We ran r2SCAN+rVV10 on Ag2VO2(AsO4) in P-1 and found that its formation enthalpy is -1.5 eV atom⁻¹. We ran hybrid DFT (HSE06) on monoclinic Si2ON2 in Cc, monoclinic and found that its calculated minimum direct band gap is 6.81 eV. We ran DFT (r2SCAN) on cubic Cs2InSbCl6 in Fm-3m, cubic and found that its conduction-band effective mass is 0.39 m_0. When orthorhombic BiBr3 in Immm, orthorhombic is calculated with r2SCAN+D4, the conduction-band effective mass is 0.18 m_0. We ran hybrid DFT (HSE06) on trigonal LaAlNb2O8 in P-3m1, trigonal and found that its calculated minimum direct band gap is 5.86 eV. When Th3Cd2C in P4132 is calculated with DFT-PBEsol, the density is 11.07 g cm⁻³ and the density of states at the Fermi level is 0.74 per eV per atom. We ran DFT (r2SCAN) on ThNBr in P4/nmm and found that its calculated minimum direct band gap is 3.26 eV. When MnCoGe in Pnma is calculated with DFT (r2SCAN), the rms electron velocity at the Fermi level is 5.04 10⁵ m/s and the majority-spin plasma frequency squared minus minority-spin plasma frequency squared is 7.9 eV². When orthorhombic LaPdCd2 in Cmcm, orthorhombic is calculated with DFT (r2SCAN), the atomic volume is 23 Å^3/atom. We ran DFT (r2SCAN) on trigonal LiBF3(BF4) in P3, trigonal and found that its formation enthalpy is -3.1 eV atom⁻¹. We ran DFT (r2SCAN) on tetragonal NaSnS2 in I-42m, tetragonal and found that its density is 3.74 g cm⁻³, its ΔE vs. competing phases is 108 meV atom⁻¹ and its atomisation energy per atom is 3.35 eV atom⁻¹. We ran r2SCAN+rVV10 on rhombohedral YScCF2 in R-3m, rhombohedral and found that its formation enthalpy is -2.7 eV atom⁻¹.